DFT results

1. Al0.25Ga0.75N with SiO2 films on its polar faces, N atom (bonded to 1 Si at 1.89 Å, 1 Al at 1.96 Å and 2 Ga at 1.97 Å; bonded to the added Si; 1.3 Å into the Al0.25Ga0.75N from the interface at the metal face (0001) of Al0.25Ga0.75N) at a Ga dangling bond (backed by three N) with Si in place of the Ga (charge 0; 0.5 Å into the Al0.25Ga0.75N from the interface at the metal face (0001) of Al0.25Ga0.75N) in a stack: HSE06 (remark: one small model of the interface) nitrogen partial atomic charge (IAO scheme, ground state) -0.92 e